TaWGe2Si2, (100) film, about 8 Å thick (on the ordered crystal's own axes), with C for the outermost Ge by GGA-PBE -> mean distance to the closest neighbouring atom 2.254 Å, out-of-plane distance between the outermost atoms 6.508 Å, nearest-neighbor distance between a substituted site and the rest of the film 2.007 Å